Simulation summary

compound, system, method, remark, "binding energy (positive if bound) relative to interstitial H 7.0 Å into the 4H-SiC, Fermi level at the VBM of 4H-SiC [eV]", "hydrogen binding energy (> 0 if bound) relative to the interstitial 7.0 Å within 4H-SiC, EF at mid-gap of 4H-SiC [eV]"
Si-site C complexed with H in the vicinity of the interface between SiO₂ and basal-plane 4H-SiC, "6.4 Å inside 4H-SiC from interface 2, SiO₂/4H-SiC on the (0001̄) C face", HSE06, one site in one model; the passivant doesn't stay bonded at the defect; not checked against measurements, 1.42, 1.47